Calculated properties

Formula	Symmetry	Case	Theory	Remark	Formation enthalpy [eV]
Pd4Zn2GaSn	P4/mmm	neutral Pd vacancy, 32-atom cell, from the pure elements	MACE-MPA-0 (machine-learned potential)	-	1.1
La-Au-Al compound La$_2$Au$_6$Al	P$\bar{3}$m1, trigonal	H$_{i}^{×}$ center, 27-atom cell, from the pure elements	rMS-RPBEl	doubtful: it includes the strain energy of another functional's geometry	1.4
sodium indium sulfide (Na$_5$InS$_4$)	P2$_1$/m, monoclinic	v$_{S}^{×}$ center (site 2 of 3), 40-atom cell, from the pure elements	PBEsol	-	2.6
Ca-Mg-La-Ag compound CaMg$_2$LaAg$_4$	R$\bar{3}$m, rhombohedral	Mg$_{La}^{×}$ center, 32-atom cell, from the pure elements	r2SCAN+D4	doubtful: it includes the strain energy of another functional's geometry	0.7
Hf$_3$AlC$_2$ MAX phase	P6$_3$/mmc, hexagonal	v$_{C}^{×}$ center, 36-atom cell, from the pure elements	r2SCAN	-	3.2
LiMgCl$_2$Br	P2$_1$/m, monoclinic	v$_{Li}^{×}$ center, 30-atom cell, from the pure elements	SCAN+rVV10	doubtful: it includes the strain energy of another functional's geometry	5.0
Hf-Ni-Au compound HfNi$_4$Au	F$\bar{4}$3m, cubic	Au$_{Ni}^{×}$ center, 24-atom cell, from the pure elements	MACE-MPA-0 (machine-learned potential)	-	0.6
HfTa3Si2	Fmm2	neutral Hf vacancy, 36-atom cell, from the pure elements	PET-OMat-S (machine-learned potential)	-	3.3
Pd-Ni-Cu compound Pd$_4$NiCu$_3$	P4/mmm, tetragonal	Cu$_{Pd}^{×}$ center, 32-atom cell, from the pure elements	MACE-MPA-0 (machine-learned potential)	-	0.1
GaBP$_2$	Pm, monoclinic	Li$_{i}^{×}$ center, 24-atom cell, from the pure elements	HSE06	doubtful: it includes the strain energy of another functional's geometry	1.1
ordered Rb0.5K1.5AuSb	Pm, monoclinic	neutral vacancy on the gold sublattice (V_Au), 32-atom host supercell, chemical potentials taken from the elemental phases	r2SCAN	doubtful: it includes the strain energy of another functional's geometry	1.3
Ba-Sr-Pd compound Ba$_2$SrPd$_9$	C2/m, monoclinic	Sr$_{i}^{×}$ center, 36-atom cell, from the pure elements	r2SCAN+SOC	doubtful: it includes the strain energy of another functional's geometry	1.2